r2SCAN ΔSCF on r2SCAN+rVV10 geometries run on hydroxylated wz-ZnO(0001) (5.6 μ-OH nm⁻²), surface Zn atom (bonded to 4 O; 1.3 Å below the adsorbate-free surface's top heavy atom) beside adsorbed atomic O, coverage 0.92 per nm² (remark: the slab has an unscreened polarization field; the slab's own field lowers the top's lines by roughly 0.2 eV against the substrate's; a bond of the surface opens) finished: Zn 2p3/2 BE shift from the substrate signal = 0.72 eV, initial-state component of the Zn 2p3/2 binding energy shift with respect to the substrate line = 0.50 eV